Task: estimate the DFT-r2SCAN result for Na2AgI3 (P-3m1) (+1.6% biaxial strain in the (0001) plane).
Answer: atomic volume 32.6 A^3/atom

Task: estimate the DFT-PBEsol result for BaPO3 (P21/c) (-1.5% uniaxial strain along [100]).
Answer: atomic volume 17.4 A^3/atom

Task: estimate the MACE-MPA-0 (machine-learned potential) result for CdZnSn2O6 (R3).
Answer: atomic volume 12.7 A^3/atom

Task: estimate the DFT-PBE result for Fe3SnSi (R3m) (+1% biaxial strain in the (0001) plane).
Answer: atomic volume 14.6 A^3/atom

Q: What does PW91 give for PbSiGe2 (R3m) (-2% uniaxial strain along [1-100])?
A: The atomic volume is 27.6 A^3/atom.

Task: estimate the SevenNet-0+D3(BJ) (machine-learned potential) result for Pb2SnTiO6 (Fm-3m) (at 4.5 GPa).
Answer: atomic volume 12.7 A^3/atom

Q: What does DFT-PBE give for α-Mg3Bi2 (P-3m1)?
A: The atomic volume is 28.6 A^3/atom.

Task: estimate the SevenNet-l3i5 (machine-learned potential) result for Pb2HfNbO6 (I4/m).
Answer: atomic volume 14.0 A^3/atom